cubic CoAl3 in #221
functional: DFT-PBEsol
average DOS within approximately ±0.4 eV of the Fermi level: 0.407 states/eV per atom

monoclinic InAlO3 in #12
functional: DFT-PBEsol
lattice parameter a: 12.84 Å
b-axis lattice constant: 3.172 Å
c lattice constant: 5.924 Å

SnGeSi5C5 in Cm
functional: DFT-r2SCAN
density: 3.226 g/cm3
mean nearest-neighbor separation: 1.857 Å
lattice parameter a: 16.70 Å
b-axis lattice constant: 2.970 Å
c lattice constant: 10.17 Å
β (conventional cell): 127.0 °

monoclinic HfPb2Si3N8 in #6
functional: DFT-PBE
volume: 14 Å³/atom

Zr2AlN in P63/mmc, P substituting for N, 1 in 8
functional: DFT-PBE
substitution energy E_sub: 2.1 eV

tetragonal CaPbMo2O8 in #82
functional: HSE06@PBE
calculated widest band gap in the vicinity of the Fermi level: 4.121 eV
calculated energy gap between occupied and unoccupied states: 4.121 eV

tetragonal Ir3Rh in #139, (100) surface plane, 3.8 Å thick film
functional: DFT-PBE
work function Φ: 5.6 eV

Cd6ZnS7 in P1, neutral Cd vacancy (site 4 of 6), 28-atom cell
functional: DFT-PBE
calculated widest band gap in the vicinity of the Fermi level: 1.371 eV
calculated energy gap between occupied and unoccupied states: 0.000 eV

monoclinic GeSiN2O in #9
functional: DFT-PBEsol
E_form: -1.2 eV atom⁻¹

orthorhombic HfSnS4 in #74
functional: DFT-r2SCAN
calculated minimum direct energy gap: 0.787 eV

Ta2VCN2 in Amm2
functional: MACE-MPA-0 (machine-learned potential)
volume: 11 Å³/atom

rhombohedral Ga2Al3P3As2 in #160, (11-20) surface plane, 7.9 Å thick film
functional: DFT-PBE
mean nearest-neighbor separation: 2.384 Å
distance between the top and bottom atomic planes of the slab: 6.672 Å
shortest interatomic distance: 2.334 Å

hexagonal WVN2 in #194
functional: DFT-PBE
average DOS within approximately ±0.4 eV of the Fermi level: 0.301 states/eV per atom

trigonal Zn2CdMn3Te6 in #149
functional: DFT (LDA)
remark: not the ground state
net magnetic moment μ: 1.1 μB per atom

trigonal ordered Mg0.5Zn0.5O in #156, (11-20) surface plane, 6.5 Å thick film
functional: r²SCAN+rVV10
ionization potential: 5.9 eV

zinc-blende gallium antimonide in #216, (110) surface plane, 17.6 Å thick film
functional: PET-OMat-S+D3(BJ) (machine-learned potential)
surface energy per unit area: 0.7 J/m2

orthorhombic In2GaAlSb4 in #25, Zn incorporated on the Ga sublattice (Zn_Ga), 1/4 substitution
functional: PET-OMat-S+D3(BJ) (machine-learned potential)
substitution energy E_sub: 0.3 eV

trigonal MgCdSSe in #156, (11-20) surface plane, 6.3 Å thick film
functional: BLYP
EA: 3.3 eV

zinc-blende gallium bismuthide, (110) surface plane, 11.2 Å thick film
functional: DFT-r2SCAN
ionization potential: 4.2 eV

D019 WCo3, Zr incorporated on the W sublattice (Zr_W), 1/6 substitution
functional: DFT-PBE
substitution energy E_sub: -0.4 eV

tetragonal ordered AlSb0.5P0.5 in #115
functional: DFT-PBE
remark: doubtful: it includes the strain energy of another functional's geometry
mixing enthalpy with respect to F-43m AlSb and F-43m AlP: 74.07 meV/atom

HfZrGe2O8 in P422
functional: r²SCAN+rVV10
remark: doubtful
hole conductivity effective mass (directional harmonic mean): 2.071 m₀

Sc2AsPO8 in I-4m2, neutral Sc vacancy (site 1 of 2), 36-atom cell
functional: DFT (LDA)
net μ_spin per cell: 2.976 μ_B
largest local magnetic moment (spin contribution): 0.466 μ_B

monoclinic InAl5N6 in #8, neutral Al monovacancy (V_Al) (site 5 of 5), 36-site supercell, all Δμ = 0 relative to the elemental phases
functional: SevenNet-l3i5 (machine-learned potential)
defect formation enthalpy ΔHf: 9.2 eV